Computed values

At the PBEsol+SOC level, Fe₅Al₃ [Im3̄m] (+1% equibiaxial strain in (001)) shows a total magnetic moment per atom of 0.56 Bohr magnetons per atom.

At the DFT (LDA) level, Hf₈Si [I4/mmm] shows a mean density of states in a window of roughly ±0.2 eV centred on E_F of 0.809 states/eV per atom.

At the DFT-PBEsol level, Ru₃PtNiAl₅ [P4mm] ([001]–[100] shear strain: +4.5%) shows a mean density of states in a window of roughly ±0.2 eV centred on E_F of 0.431 states/eV per atom, a ΔE vs. the undeformed cell of 9.317 meV atom⁻¹ and a σ_shear of 5.080 GPa.

According to RS-DDH, C₁₂H₆Se₆ [C2/c] (under 4 GPa) has a calculated direct band gap of 1.686 eV.

At the TPSS level, silicon carbide (SiC) [P3m1] shows a mean density of states in a window of roughly ±0.2 eV centred on E_F of 0.185 states/eV per atom.

At the MS0 level, Ba₂InBiO₆ [P4/mmm] (ordering with P4/mmm symmetry, 33% of pairs unlike) shows an energy difference ΔE with respect to the Fm3̄m ordered configuration of 25.51 meV atom⁻¹.

At the rev-vdW-DF2 level, Mo2TiS2Se4 [P-3m1] shows a cell volume per atom of 19.6 A^3/atom.

At the rVV10 level, VTaCTe₂ [P3m1] shows a ΔE_f of -0.35 eV per atom.

At the DFT-r2SCAN level, Ga₂SeTe₂ [Imm2] (+2.25% [100] uniaxial strain) shows a cell volume per atom of 30.6 A^3/atom.

According to TASK, HgPb₂ZnSeTe₃ [Pmm2] (remark: doubtful) has a hole eff. mass (directional harmonic avg.) of 0.593 m₀.

At the DFT-PBEsol level, BaV₂SnO₆ [P4/mmm] shows a mean density of states in a window of roughly ±0.2 eV centred on E_F of 0.358 states/eV per atom, a spin polarisation near the Fermi level of 15.98 % and a maximum local spin moment of 0.244 μ_B.

At the rev-vdW-DF2 level, HfSn₂S₂Se₄ [P3m1] shows a hole eff. mass (directional harmonic avg.) of 0.603 m₀, a VRH shear modulus G of 20.43 GPa, a Young's modulus E in the Hill approximation of 50.89 GPa, an elastic tensor component C11 of 113.1 GPa and an elastic tensor component C12 of 27.60 GPa.

According to DFT-r2SCAN, Ba₃ScTi₂O₉ [P3̄m1] has a cell volume per atom of 13.4 A^3/atom.

According to r2SCAN+rVV10, TiNi₅ [C2/m] has a ΔE_f of -0.25 eV per atom.

According to DFT-HSE06, Ca₃MgS₄ [Cmmm] has a strong-absorption onset (α = 10 μm⁻¹) of 4.647 eV, a reflectivity R(λ = 589 nm) of 14.42 %, an index of refraction at 589 nm of 2.225, a 589 nm extinction coefficient of 0.000, an index of refraction at 193 nm of 2.505 and a 193 nm extinction coefficient of 1.212.

According to r2SCAN+D3(BJ), PdS₂Br₆ [P1̄] (cell parameters taken from PdSe₂Br₆) has a VRH shear modulus G of 3.89 GPa, a Young's modulus E in the Hill approximation of 9.99 GPa and a Poisson's ratio (Voigt–Reuss–Hill average) of 0.284.

At the SevenNet-0 (machine-learned potential) level, V₄CdO₁₀ [Amm2] (+1.5% [001] uniaxial strain) shows a ΔE vs. the undeformed cell of 0.439 meV atom⁻¹ and a uniaxial stress (+ tensile, − compressive) of 0.603 GPa.

At the DFT-r2SCAN level, SnSi₈C [R3m] shows a ΔE_f of 0.30 eV per atom.

At the MACE-MPA-0 (machine-learned potential) level, Zr3Co2NiSi3 [P3m1] (remark: without LO-TO splitting) shows a highest-frequency Γ mode without LO–TO splitting of 311 1/cm.

At the PBEsol+DMFT level, FeRuGa [P1] shows a largest screened d-shell local moment in the paramagnetic phase of 1.873 μ_B and an instantaneous d-shell moment (maximum over sites) of 2.403 μ_B.

At the r2SCAN+D3(BJ) level, C₆H₁₀ClNPbS₂ [P1̄] shows a ΔE_f of -0.26 eV per atom.

At the DFT-PBEsol level, CoNi₄Ag₃ [P4mm] shows a total magnetic moment per atom of 0.47 Bohr magnetons per atom.

At the LAK level, Mn₃Co₂Ni₇ [Pmmm] shows a mean density of states in a window of roughly ±0.4 eV centred on E_F of 0.499 states/eV per atom, a spin polarisation near the Fermi level of -46.36 % and a maximum local spin moment of 3.551 μ_B.

According to r2SCAN+rVV10, Nb₂Pt [P4/nmm] has a ΔE_f of -0.43 eV per atom.